DFT results

Q: What does DFT-PBEsol give for a neutral As-site vacancy (VAs) in AlAsGa₂P₂ [P3m1, #156] (periodic cell with 24 atoms)?
A: The average displacement of first-nearest-neighbor atoms away from the defect site is -0.206 Å and the max. displacement of host atoms is 0.301 Å.

Task: estimate the DFT-PBEsol result for a neutral Si-on-Sn antisite (SiSn) in Si₇Sn [Amm2, #38] (periodic cell with 32 atoms).
Answer: average displacement of first-nearest-neighbor atoms away from the defect site -0.167 Å and max. displacement of host atoms 0.181 Å

Q: What does DFT-PBEsol give for a neutral C vacancy in Ti3CN2 [C2/m] (30-atom cell)?
A: The average displacement of first-nearest-neighbor atoms away from the defect site is 0.101 Å and the max. displacement of host atoms is 0.115 Å.

Q: What does DFT-PBE give for a neutral Zr vacancy in cubic ZrO2 [Fm-3m] (24-atom cell)?
A: The average displacement of first-nearest-neighbor atoms away from the defect site is 0.118 Å and the max. displacement of host atoms is 0.118 Å.

Task: estimate the DFT-r2SCAN result for a neutral C-on-Si antisite (CSi) in wurtzite silicon carbide (biaxially strained by -0.75% in the (0001) plane, cell of 48 atoms).
Answer: average displacement of first-nearest-neighbor atoms away from the defect site -0.203 Å and max. displacement of host atoms 0.209 Å

Task: estimate the DFT (LDA) result for a neutral O-site vacancy (VO) (site 1 of 3) in theta-alumina (periodic cell with 30 atoms).
Answer: average displacement of first-nearest-neighbor atoms away from the defect site -0.058 Å and max. displacement of host atoms 0.217 Å

Q: What does DFT-PBEsol give for a neutral Cu vacancy in IrCu4Al5 [P4/m] (30-atom cell)?
A: The average displacement of first-nearest-neighbor atoms away from the defect site is -0.083 Å and the max. displacement of host atoms is 0.106 Å.

Task: estimate the DFT-PBEsol result for a neutral Fe-site vacancy (VFe) in B20 iron monosilicide (periodic cell with 32 atoms).
Answer: average displacement of first-nearest-neighbor atoms away from the defect site -0.037 Å and max. displacement of host atoms 0.190 Å

Q: What does DFT-PBE give for a neutral N vacancy (site 4 of 6) in InGa2Al3N6 [P3m1] (36-atom cell)?
A: The average displacement of first-nearest-neighbor atoms away from the defect site is -0.081 Å and the max. displacement of host atoms is 0.192 Å.

Task: estimate the DFT-PBE result for a neutral Si-on-Se antisite in HgZnSiSe4 [I-4] (35-atom cell).
Answer: average displacement of first-nearest-neighbor atoms away from the defect site -0.056 Å and max. displacement of host atoms 0.934 Å

Task: estimate the DFT-PBEsol result for a neutral Li-site vacancy (VLi) (11-fold site) in Li₃Bi (lithium bismuthide) [P6₃/mmc, #194] (periodic cell with 24 atoms).
Answer: average displacement of first-nearest-neighbor atoms away from the defect site -0.089 Å and max. displacement of host atoms 0.388 Å

Task: estimate the DFT-PBEsol result for a neutral Ti vacancy in TiVO4 [Cmmm] (24-atom cell).
Answer: average displacement of first-nearest-neighbor atoms away from the defect site 0.173 Å and max. displacement of host atoms 0.231 Å